Calculated properties

LDA gives a gallium substitutional on germanium (Ga$_{Ge}$) (site 3 of 6) in Sn$_{2}$Ge$_{6}$Se$_{3}$Te$_{5}$ [Pm] (8.33% Ga substitution) a calculated occupied-unoccupied gap of 0.000 eV.
GW (G0W0@HSE06) predicts that a palladium substitutional on silicon (Pd$_{Si}$) in 2H-SiC (on 1 of 24 sublattice sites) has a calculated occupied-unoccupied gap of 1.436 eV.